First-principles data

amorphous Ga-Zn-O with Ga:Zn = 2:1, 96 O atoms, quenched sample no. 5, free of defects | r2SCAN meta-GGA (remark: not checked against measurements; a learned potential made the glass) | initial-state σ(ΔEB) of O 1s across atoms 0.34 eV | minimum initial-state O 1s binding energy shift relative to the mean -0.81 eV | initial-state EB,max − ⟨EB⟩ for the O 1s level of these atoms 0.90 eV